Simulation summary

YSn3 in I4/mmm by r²SCAN -> mean Bader charge (Y) 1.53 e, mean Bader charge (Sn) -0.51 e
Sc4CuAl12 in Im-3m by r²SCAN -> reflectance (450 nm) 56 %, reflectance (550 nm) 63 %, reflectance (633 nm) 61 %, reflectance (650 nm) 61 %